Computed values

Calculations on GeSiC2 (R3m) (+1% uniaxial strain along [0001]) with PBEsol (remark: without LO-TO splitting) yield a highest zone-center phonon frequency of 911 cm-1.